Simulation summary

Calculations on C20H22N2O (P1) with r2SCAN+rVV10 yield an n-type DOS effective mass of 8.4 m_e, an effective density of states in the conduction band at 300 K of 6.2e+20 cm⁻³, a ΔE to next CB of 0.03 eV, an effective mass (holes) of 5.7 m_e, a hole DOS mass m_dh of 5.1 m_e and an effective density of states in the valence band at 300 K of 2.9e+20 cm⁻³. Calculations on KRaTaS4 (P21/m) with r2SCAN+rVV10 yield an n-type DOS effective mass of 1.6 m_e, an effective density of states in the conduction band at 300 K of 5.1e+19 cm⁻³, a ΔE to next CB of 0.32 eV, an effective mass (holes) of 1.6 m_e, a hole DOS mass m_dh of 3.8 m_e and an effective density of states in the valence band at 300 K of 1.9e+20 cm⁻³. With r2SCAN+rVV10, we obtain for KBrCl3 (P1) an n-type DOS effective mass of 7.2 m_e, an effective density of states in the conduction band at 300 K of 4.9e+20 cm⁻³, a ΔE to next CB of 0.09 eV, an effective mass (holes) of 4.2 m_e, a hole DOS mass m_dh of 9.3 m_e and an effective density of states in the valence band at 300 K of 7.1e+20 cm⁻³. Calculations on Rb2Ba3Cu2Sb2S10 (C2/m) with r2SCAN+rVV10 yield an n-type DOS effective mass of 2.8 m_e, an effective density of states in the conduction band at 300 K of 1.2e+20 cm⁻³, a ΔE to next CB of 0.07 eV, an effective mass (holes) of 3.1 m_e, a hole DOS mass m_dh of 5.2 m_e and an effective density of states in the valence band at 300 K of 3e+20 cm⁻³. With r2SCAN+U, we obtain for LiAgUCl6 (P-31c) an n-type DOS effective mass of 14 m_e, an effective density of states in the conduction band at 300 K of 1.3e+21 cm⁻³, an energy separation to the next conduction band of the same spin of 0.00 eV, a separation between the spin-up and spin-down conduction band minima of 0.94 eV, an effective mass (holes) of 5.7 m_e and a hole DOS mass m_dh of 6.4 m_e. Calculations on C12H16N2O2S (P-1) with r2SCAN+rVV10 yield an n-type DOS effective mass of 4.4 m_e, an effective density of states in the conduction band at 300 K of 2.3e+20 cm⁻³, a ΔE to next CB of 0.08 eV, an effective mass (holes) of 3.4 m_e, a hole DOS mass m_dh of 6.0 m_e and an effective density of states in the valence band at 300 K of 3.7e+20 cm⁻³. Calculations on MgMnF4 (Cm) with r2SCAN+U yield an n-type DOS effective mass of 0.55 m_e, an effective density of states in the conduction band at 300 K of 1e+19 cm⁻³, an energy separation to the next conduction band of the same spin of 1.17 eV, an effective mass (holes) of 21 m_e, a hole DOS mass m_dh of 14 m_e and an effective density of states in the valence band at 300 K of 1.3e+21 cm⁻³. Calculations on ordered PbSe0.25S0.75 (Cmmm) with r2SCAN+rVV10 yield an n-type DOS effective mass of 0.27 m_e, an effective density of states in the conduction band at 300 K of 3.5e+18 cm⁻³, a ΔE to next CB of 0.06 eV, an effective mass (holes) of 0.16 m_e, a hole DOS mass m_dh of 0.24 m_e and an effective density of states in the valence band at 300 K of 2.9e+18 cm⁻³. With r2SCAN meta-GGA, we obtain for Ba2HfF8 (Cm) an n-type DOS effective mass of 3.4 m_e, an effective density of states in the conduction band at 300 K of 1.6e+20 cm⁻³, a ΔE to next CB of 0.41 eV, an effective mass (holes) of 18 m_e, a hole DOS mass m_dh of 20 m_e and an effective density of states in the valence band at 300 K of 2.3e+21 cm⁻³. With r2SCAN+rVV10, we obtain for elpasolite Cs2KScCl6 (Fm-3m) an n-type DOS effective mass of 11 m_e, an effective density of states in the conduction band at 300 K of 8.8e+20 cm⁻³, a ΔE to next CB of 0.00 eV, an effective mass (holes) of 3.0 m_e, a hole DOS mass m_dh of 10 m_e and an effective density of states in the valence band at 300 K of 8.5e+20 cm⁻³. Calculations on CuCNH2S2 (P212121) with r2SCAN meta-GGA yield an n-type DOS effective mass of 3.4 m_e, an effective density of states in the conduction band at 300 K of 1.6e+20 cm⁻³, a ΔE to next CB of 0.17 eV, an effective mass (holes) of 2.7 m_e, a hole DOS mass m_dh of 4.0 m_e and an effective density of states in the valence band at 300 K of 2e+20 cm⁻³. Calculations on C7H10CuF6NS2 (C2/c) with r2SCAN+rVV10 yield an n-type DOS effective mass of 9.9 m_e, an effective density of states in the conduction band at 300 K of 7.9e+20 cm⁻³, a ΔE to next CB of 0.00 eV, an effective mass (holes) of 15 m_e, a hole DOS mass m_dh of 15 m_e and an effective density of states in the valence band at 300 K of 1.5e+21 cm⁻³.